First-principles data

* the reaction SiH3I* → SiH3* + I* on Si-terminated HfSi(210) (axes b < c < a): optB88-vdW//rev-vdW-DF2 (remark: not checked against measurements) reaction energy for separately adsorbed reactants and products -0.26 eV
* HfO2(-111) (monoclinic, fluorinated surface, 18.3 F/nm²), ligand transfer F* + PCl3 → Cl* + PFCl2, which hands Cl to a top Hf atom (originally bonded to 5 F and 3 O), surface area of 1.31 nm² per cell: HSE06-D3(BJ)//r2SCAN+rVV10 (remark: not checked against measurements; other bonds change too; the product has a lower form; the starting site has a lower form; the surface is metastable, as it has a lower form) ΔE_rxn (separated reactants → separated products) 0.87 eV, E_des(product) 0.80 eV
* the reaction SiF2I2* → SiF2I* + I* on Mo/Si-terminated tetragonal MoSi2(110): RPBE//rev-vdW-DF2 (remark: not checked against measurements) reaction energy for separately adsorbed reactants and products -1.15 eV
* surface decomposition of AlCl3* to AlCl2* + Cl* on the Al termination of NiAl(100): optB88-vdW//rev-vdW-DF2 (remark: this method puts whole depositions too far uphill) reaction energy for separately adsorbed reactants and products 0.01 eV
* dissociation of adsorbed Si2H6 into adsorbed SiH3SiH2 and H on the Cl-covered, Si-terminated Mo3Si(110) surface (8.9 Cl nm⁻²), in-plane cell area 1.35 nm²: rev-vdW-DF2 (remark: not checked against measurements; an adsorbed state may be short-lived; the layer rearranges into a higher form than its reference, and a lower one may exist) reaction energy for separately adsorbed reactants and products 0.57 eV
* splitting of SiBrN(CH3)2* into N(CH3)2* and SiBr* on the silicon-terminated (021) face of ZrSi2 (c the shortest axis, b the longest): rev-vdW-DF2 (remark: not checked against measurements) reaction energy for separately adsorbed reactants and products -0.78 eV
* Langmuir–Hinshelwood step MoF6* + Si(CH3)3* → MoF5* + SiF(CH3)3* on Mo(110): rev-vdW-DF2 (remark: this method puts whole depositions too far uphill; an adsorbed state has a lower form, perhaps behind a barrier) reaction energy for separately adsorbed reactants and products -1.33 eV
* reaction Al(N(CH3)2)2(Cp)* → Al(N(CH3)2)2* + (Cp)* on Al-terminated D023-ZrAl3(110): r2SCAN+rVV10//rev-vdW-DF2 (remark: this method puts whole depositions too far uphill) reaction energy for separately adsorbed reactants and products -0.16 eV
* Ge(110):H (1 H per top Ge), etch step (*Ge)(*GeH)2GeH + Br(g) → (*Ge)(*GeH)2Ge• + HBr(g) (Br• taking H), simulation cell of 1.36 nm²: r2SCAN+rVV10 (remark: not checked against measurements; other bonds change too; without the halogen atom's spin-orbit coupling) ΔE (separated reactants → separated products) -0.85 eV, E(adsorbed products) − E(separated reactants) -1.14 eV
* on Pt(111), the step SiH2OC(CH3)(CHC(CH3)(O))(a) → acac(a) + SiH2(a), acac: acetylacetonate: optB88-vdW//rev-vdW-DF2 (remark: not checked against measurements) reaction energy for separately adsorbed reactants and products 0.58 eV
* reaction Si3H8* → SiH3SiH2* + SiH3* on Si-terminated CoSi2(111) precovered with 1.3 iPr-amd per nm², 1.49 nm² cell, iPr-amd: N,N'-diisopropylacetamidinate: r2SCAN+rVV10//rev-vdW-DF2 (remark: not checked against measurements) reaction energy for separately adsorbed reactants and products -1.76 eV
* Ir(CH2CHCH2)2* + O* → Ir(CH2CHCH2)* + CH2CH(CH2)O* on Ir(100): RPBE//rev-vdW-DF2 (remark: this method puts whole depositions too far uphill) reaction energy for separately adsorbed reactants and products 0.05 eV